crystal  symmetry  system  method  remark  result
RhCo<sub>4</sub>Ni  #156  +2.25% uniaxial strain along [1-100], other dimensions held  DFT (PBEsol)  doubtful  E<sub>strained</sub> − E<sub>unstrained</sub> 6.663 meV/atom
SiO<sub>2</sub>  #198  -1.2% uniaxial strain along [110]  non-SCC DFTB (tight binding)  doubtful  E<sub>strained</sub> − E<sub>unstrained</sub> -6.436 meV/atom; uniaxial stress (tension positive) 0.515 GPa
ordered CuIn<sub>0.5</sub>Ga<sub>0.5</sub>O<sub>2</sub>  #164  +2% uniaxial strain along [0001]  MACE-MPA-0 (machine-learned potential)  -  E<sub>strained</sub> − E<sub>unstrained</sub> 4.423 meV/atom; uniaxial stress (tension positive) 5.458 GPa
ordered GaP<sub>0.875</sub>As<sub>0.125</sub>  #146  +2% biaxial strain in the (0001) plane  DFT (PBEsol)  -  E<sub>strained</sub> − E<sub>unstrained</sub> 7.302 meV/atom; average in-plane stress (tensile positive) 3.201 GPa
rutile TiO2  P42/mnm  -1% uniaxial strain along [001]  DFT-LDA  -  E<sub>strained</sub> − E<sub>unstrained</sub> 1.328 meV/atom; uniaxial stress (tension positive) -4.249 GPa
Sn2SSe  -  sheet, +1.2% uniaxial strain along a shortest lattice vector  rev-vdW-DF2  -  E<sub>strained</sub> − E<sub>unstrained</sub> 0.638 meV/atom; uniaxial membrane stress (negative in compression) 0.406 N/m
rutile-type ZrO<sub>2</sub>  #136  -1.2% biaxial strain in the (100) plane  r2SCAN meta-GGA  -  E<sub>strained</sub> − E<sub>unstrained</sub> 3.636 meV/atom; average in-plane stress (tensile positive) -3.609 GPa
Zn3SeTe2  P3m1  +2% biaxial strain in the (0001) plane, other dimensions held  Stillinger-Weber (force field)  -  E<sub>strained</sub> − E<sub>unstrained</sub> 9.776 meV/atom; average in-plane stress (tensile positive) 2.754 GPa
Si<sub>2</sub>CGe  #156  +1.6% biaxial strain in the (11-20) plane  PET-OMat-S (machine-learned potential)  -  E<sub>strained</sub> − E<sub>unstrained</sub> 5.406 meV/atom; average in-plane stress (tensile positive) 3.237 GPa
Sr<sub>2</sub>BiTaO<sub>6</sub>  #38  +2% biaxial strain in the (010) plane, other dimensions held  SevenNet-0 (machine-learned potential)  -  E<sub>strained</sub> − E<sub>unstrained</sub> 3.845 meV/atom; average in-plane stress (tensile positive) 1.645 GPa
ordered Mg<sub>0.5</sub>Cd<sub>0.5</sub>Sn<sub>0.5</sub>Ge<sub>0.5</sub>O<sub>3</sub>  #146  -2% uniaxial strain along [1-100]  PET-MAD-S 1.6 (machine-learned potential)  -  E<sub>strained</sub> − E<sub>unstrained</sub> 3.777 meV/atom; uniaxial stress (tension positive) -5.504 GPa
PdPt2Ni  Pmmm  -2.4% uniaxial strain along [010]  EAM (force field)  -  E<sub>strained</sub> − E<sub>unstrained</sub> 2.313 meV/atom; uniaxial stress (tension positive) -2.080 GPa
PbSi<sub>4</sub>C<sub>7</sub>  #174  +1.5% uniaxial strain along [1-100]  PET-OMat-S+D3(BJ) (machine-learned potential)  -  E<sub>strained</sub> − E<sub>unstrained</sub> 3.916 meV/atom; uniaxial stress (tension positive) 6.504 GPa
Sn<sub>3</sub>S<sub>4</sub>Se<sub>2</sub>  #156  +1.2% biaxial strain in the (0001) plane  MACE-MPA-0+D3(BJ) (machine-learned potential)  -  E<sub>strained</sub> − E<sub>unstrained</sub> 3.119 meV/atom; average in-plane stress (tensile positive) 1.713 GPa
ordered Al<sub>0.125</sub>In<sub>0.125</sub>Ga<sub>0.75</sub>P<sub>0.25</sub>As<sub>0.75</sub>  #8  +0.75% shear strain between [100] and [010]  DFT-LDA  -  E<sub>strained</sub> − E<sub>unstrained</sub> 0.185 meV/atom; shear stress 0.353 GPa
Mo<sub>6</sub>Cu<sub>7</sub>  #166  +3% biaxial strain in the (0001) plane, other dimensions held  MACE-MPA-0 (machine-learned potential)  -  E<sub>strained</sub> − E<sub>unstrained</sub> 37.03 meV/atom; average in-plane stress (tensile positive) 13.06 GPa
zinc-blende ZnS  -  -1.5% biaxial strain in the (001) plane  DFT (PBE)  -  E<sub>strained</sub> − E<sub>unstrained</sub> 2.300 meV/atom; average in-plane stress (tensile positive) -1.376 GPa
chalcopyrite In<sub>0.5</sub>Ga<sub>0.5</sub>P  -  +3% biaxial strain in the (001) plane, other dimensions held  PET-OMAD-S (machine-learned potential)  -  E<sub>strained</sub> − E<sub>unstrained</sub> 18.81 meV/atom; average in-plane stress (tensile positive) 4.156 GPa
hexagonal InN  -  +3% biaxial strain in the (0001) plane  GFN1-xTB (tight binding)  -  E<sub>strained</sub> − E<sub>unstrained</sub> 12.46 meV/atom; average in-plane stress (tensile positive) 3.699 GPa
BaTiNi<sub>2</sub>Sb<sub>2</sub>  #160  -2% uniaxial strain along [0001]  MACE-MPA-0 (machine-learned potential)  -  E<sub>strained</sub> − E<sub>unstrained</sub> 2.503 meV/atom; uniaxial stress (tension positive) -1.746 GPa
ordered MgS<sub>0.25</sub>Te<sub>0.75</sub>  #115  -0.75% biaxial strain in the (001) plane  DFT (PBE)  -  E<sub>strained</sub> − E<sub>unstrained</sub> 0.411 meV/atom; average in-plane stress (tensile positive) -0.281 GPa
SiCO<sub>4</sub>  #4  +2.4% biaxial strain in the (010) plane, other dimensions held  PET-MAD-S 1.6 (machine-learned potential)  -  E<sub>strained</sub> − E<sub>unstrained</sub> 6.547 meV/atom; average in-plane stress (tensile positive) 3.963 GPa
ordered Zn<sub>0.5</sub>Hg<sub>0.5</sub>Se<sub>0.5</sub>Te<sub>0.5</sub>  #160  -4.5% biaxial strain in the (10-10) plane  DFT (PBE)  -  E<sub>strained</sub> − E<sub>unstrained</sub> 25.45 meV/atom; average in-plane stress (tensile positive) -2.957 GPa
LaPd<sub>3</sub>Se<sub>4</sub>  #223  +0.75% biaxial strain in the (110) plane  DFT (PBE)  -  E<sub>strained</sub> − E<sub>unstrained</sub> 0.809 meV/atom; average in-plane stress (tensile positive) 0.782 GPa